ordered Hf₀.₂₅Zr₀.₇₅CoPtIn [P4̄3m], ↑↑↓↓ spin order / DFT (PBEsol) (remark: doubtful) / total energy relative to the calculation initialised with parallel magnetic moments 4.663 meV per Co atom
Rh4CoSi2 [R-3m], spins 120° spiral / HSE06 hybrid DFT (remark: doubtful) / total energy relative to the calculation initialised with parallel magnetic moments -48.74 meV per Co atom
Na₂CoSe₂ [Ibam], ↑↑↓ / DFT-LDA (remark: doubtful) / total energy relative to the calculation initialised with parallel magnetic moments 2.973 meV per Co atom
YCo₃Ni₂ [P6/mmm], ↑↑↓ / DFT (PBEsol) (remark: doubtful) / total energy relative to the calculation initialised with parallel magnetic moments 87.35 meV per Co atom
Ir₆CoNi [C2/m], magnetic moments in a 120° spiral / DFT-LDA (remark: doubtful) / total energy relative to the calculation initialised with parallel magnetic moments -0.006 meV per Co atom
Ir2CoPt [P4mm], spins up-up-down-down / DFT (PBEsol) (remark: doubtful) / total energy relative to the calculation initialised with parallel magnetic moments 48.19 meV per Co atom
Co₄CuIn [F4̄3m], tetrahedral magnetic structure / DFT-LDA (remark: doubtful: the result may owe much to the strain of another method's geometry) / total energy relative to the calculation initialised with parallel magnetic moments 100.5 meV per Co atom
CoPt2 [Immm], spins 90° spiral / DFT (PBEsol) (remark: doubtful) / total energy relative to the calculation initialised with parallel magnetic moments 130.6 meV per Co atom
Ca₃CoO [Pm3̄m], ↑↑↓ / r2SCAN meta-GGA (remark: doubtful) / total energy relative to the calculation initialised with parallel magnetic moments 58.66 meV per Co atom
IrRhCoCu [P3m1], tetrahedral magnetic structure / DFT (PBEsol) (remark: doubtful) / total energy relative to the calculation initialised with parallel magnetic moments 188.2 meV per Co atom
CoCu3 [Cmcm], spins 90° spiral / HSE06 hybrid DFT (remark: doubtful: the result may owe much to the strain of another method's geometry) / total energy relative to the calculation initialised with parallel magnetic moments -9.069 meV per Co atom
PtCo₂ [Fd3̄m], ↑↑↓↓ spin order / r2SCAN meta-GGA (remark: doubtful) / total energy relative to the calculation initialised with parallel magnetic moments 358.7 meV per Co atom
Ca₂Co₃Cd [R3̄m], ↑↑↓ / HISS (remark: doubtful) / total energy relative to the calculation initialised with parallel magnetic moments 115.5 meV per Co atom
RuIr2Co [Pmmm], spins up-up-down / DFT-LDA (remark: doubtful) / total energy relative to the calculation initialised with parallel magnetic moments 10.91 meV per Co atom
RuIr₂Co₂ [P3̄m1], magnetic moments in a 120° spiral / DFT (PBEsol) (remark: doubtful) / total energy relative to the calculation initialised with parallel magnetic moments 190.7 meV per Co atom
CuCoRhF₆ [P312], ↑↑↓ / CAM-B3LYP (remark: doubtful: the run may have ended in a false, metastable or unconverged electronic or spin state) / total energy relative to the calculation initialised with parallel magnetic moments 84.82 meV per Co atom
ZrCo4Cu [F-43m], spins tetrahedral / HSE06 hybrid DFT (remark: doubtful) / total energy relative to the calculation initialised with parallel magnetic moments 346.0 meV per Co atom
Ir3Co [Imm2], spins up-up-down / r2SCAN meta-GGA (remark: doubtful) / total energy relative to the calculation initialised with parallel magnetic moments 132.9 meV per Co atom
CoHgF₂ [R3̄m], ↑↑↓↓ spin order / DFT (PBEsol) (remark: doubtful) / total energy relative to the calculation initialised with parallel magnetic moments 115.0 meV per Co atom
Ir₅Co [Amm2], magnetic moments in a 90° spiral / AM05 (remark: doubtful) / total energy relative to the calculation initialised with parallel magnetic moments 5.150 meV per Co atom
Co₄Si [I4/m], ↑↑↓ / DFT-LDA (remark: doubtful) / total energy relative to the calculation initialised with parallel magnetic moments 19.60 meV per Co atom
MoCoPt2 [Pmm2], spins 90° spiral / HSE06 hybrid DFT (remark: doubtful) / total energy relative to the calculation initialised with parallel magnetic moments 12.60 meV per Co atom